Simulation summary

PBEsol + Landauer transport predicts that B at the Σ5 (210)[001] symmetric tilt grain boundary in bcc Mo (substituting for Mo, 1.13 solute atoms per nm²) (remark: the same calculation in r2SCAN missed its lab check on pure metals' clean boundaries; the solute changed the boundary's structure; may not be converged) has a RA_doped − RA_clean of -0.090 fΩ m², a specific resistance (resistance × area) of 0.817 fΩ m², an average reflection probability R of 50.6 % and an area-normalised Landauer conductance, G/A of 0.6190 ×10¹⁵ S/m².
PBEsol + Landauer transport predicts that fcc Cu Σ5 (310)[001] symmetric tilt grain boundary with Sc segregant (sitting substitutionally on Cu positions, solute excess counted as 4.95 solute atoms per nm²) (remark: the same calculation in r2SCAN missed its lab check on pure metals' clean boundaries; may not be converged) has a RA_doped − RA_clean of 0.187 fΩ m², a specific resistance (resistance × area) of 0.338 fΩ m², an average reflection probability R of 28.0 % and an area-normalised Landauer conductance, G/A of 0.8273 ×10¹⁵ S/m².
r²SCAN + Landauer transport predicts that the interstitially F-doped Σ5 (310)[001] STGB in Al3Sc (AuCu3 type) (solute coverage of 1.89 nm⁻²) (remark: this method missed its lab check on pure metals' clean boundaries; may not be converged) has a RA_doped − RA_clean of 0.13 fΩ m², a specific resistance (resistance × area) of 1.92 fΩ m², an average reflection probability R of 52.6 % and an area-normalised Landauer conductance, G/A of 0.2740 ×10¹⁵ S/m².
LAK + Landauer transport predicts that titanium at a coherent Σ3 (111)[1-10] twin boundary in face-centered cubic rhodium (sitting substitutionally on Rh positions, solute excess counted as 1.33 solute atoms per nm²) (remark: the same calculation in r2SCAN missed its lab check on pure metals' clean boundaries; may not be converged) has a RA_doped − RA_clean of 0.0719 fΩ m², a specific resistance (resistance × area) of 0.139 fΩ m², an average reflection probability R of 23.8 % and an area-normalised Landauer conductance, G/A of 1.707 ×10¹⁵ S/m².
LAK + Landauer transport gives Si at the symmetric (10-13)[1-210] tilt GB in Ru (hcp) (sitting substitutionally on Ru positions, solute excess counted as 1.5 solute atoms per nm²) (remark: the same calculation in r2SCAN missed its lab check on pure metals' clean boundaries; may not be converged) a RA_doped − RA_clean of 0.087 fΩ m², a specific resistance (resistance × area) of 0.406 fΩ m², an average reflection probability R of 41.8 % and an area-normalised Landauer conductance, G/A of 1.031 ×10¹⁵ S/m².
r²SCAN + Landauer transport gives interstitial oxygen in the asymmetric (2 -3 5)/(-1 0 -1) boundary with 104° misorientation in MnP-structured NiSi (site 111 of 156, sorted from most to least stable with an ML potential, 0.79 solute atoms nm⁻²) (remark: this method missed its lab check on pure metals' clean boundaries; may depend on the cell's size; may not be converged) a RA_doped − RA_clean of 0.19 fΩ m², a specific resistance (resistance × area) of 2.13 fΩ m², a mean electron reflectance with the (2 -3 5) grain as the incident side of 54.4 %, a mean electron reflectance with the (-1 0 -1) grain as the incident side of 57.8 % and an area-normalised Landauer conductance, G/A of 0.2633 ×10¹⁵ S/m².
PBEsol + Landauer transport gives substitutional Cl on Ti sites at the (131) twin boundary in C54 TiSi2 (2.74 solute atoms per square nanometre, a-axis shortest, c-axis longest) (remark: the same calculation in r2SCAN missed its lab check on pure metals' clean boundaries; the solute changed the boundary's structure; may not be converged) a RA_doped − RA_clean of 0.22 fΩ m², a specific resistance (resistance × area) of 2.14 fΩ m², an average reflection probability R of 57.1 % and an area-normalised Landauer conductance, G/A of 0.2671 ×10¹⁵ S/m².
r²SCAN + Landauer transport predicts that Ti on the Al site at the Σ3 (112)[1-10] symmetric tilt grain boundary of CsCl-type RuAl (solute coverage of 2.29 nm⁻²) (remark: this method missed its lab check on pure metals' clean boundaries; may not be converged) has a RA_doped − RA_clean of 0.019 fΩ m², a specific resistance (resistance × area) of 0.674 fΩ m², an average reflection probability R of 48.0 % and an area-normalised Landauer conductance, G/A of 0.7114 ×10¹⁵ S/m².
r²SCAN + Landauer transport gives Ni on the Al site at the Σ3 (111)[1-10] symmetric tilt grain boundary of CsCl-type NiAl (solute coverage of 1.76 nm⁻²) (remark: this method missed its lab check on pure metals' clean boundaries; may not be converged) a RA_doped − RA_clean of 0.234 fΩ m², a specific resistance (resistance × area) of 0.933 fΩ m², an average reflection probability R of 50.2 % and an area-normalised Landauer conductance, G/A of 0.5379 ×10¹⁵ S/m².
LAK + Landauer transport gives fcc Ir Σ5 (210)[001] symmetric tilt grain boundary with N segregant (interstitially segregated, 3.03 solute atoms per square nanometre) (remark: the same calculation in r2SCAN missed its lab check on pure metals' clean boundaries; the solute changed the boundary's structure) a RA_doped − RA_clean of 0.186 fΩ m², a specific resistance (resistance × area) of 0.674 fΩ m², an average reflection probability R of 57.6 % and an area-normalised Landauer conductance, G/A of 0.8553 ×10¹⁵ S/m².
r²SCAN + Landauer transport gives interstitial O at the (211) twin boundary in θ-CuAl2 (1.36 solute atoms per nm²) (remark: this method missed its lab check on pure metals' clean boundaries; may include another fault beside the boundary; may not be converged) a RA_doped − RA_clean of 0.051 fΩ m², a specific resistance (resistance × area) of 0.965 fΩ m², an average reflection probability R of 47.9 % and an area-normalised Landauer conductance, G/A of 0.4962 ×10¹⁵ S/m².